{"compound": "low-density amorphous InGaZnO4 (5.24 g/cm³)", "system": "Zn atom (neighbours O at 1.88, 1.92, 1.96 and 2.37 Å; nearest metal Ga at 2.90 Å), pristine structure from quench run 7", "method": "r2SCAN ΔSCF", "remark": "not checked against measurements; a learned potential made the glass", "E_B(Zn 2p) − ⟨E_B(Zn 2p, defect-free film)⟩ [eV]": 0.67}